[HSE06-D3(BJ)//r2SCAN+rVV10 with a CCSD(T) cluster correction] α-cristobalite SiO2(101) at a single-silanol coverage of 4.9 groups/nm², etch step (*CH2)(*O)2SiF + HF(g) + NH3(g) → (*CH2)(*O)SiF2 + *OH + NH3(g) (HF breaking the Si-O back bond, with NH3 as the proton's relay; CH2 in place of one of the site's O neighbours), computational cell spanning 1.63 nm² in the surface plane (remark: not checked against measurements; a lower adsorbed state, with the proton already passed, may exist): E_coads (both molecules before reaction, negative when bound) = -1.30 eV